Simulation summary

1. IrCaS2O (space group Cmcm), at 10 GPa: r2SCAN0 calculated E_gap 0.00 eV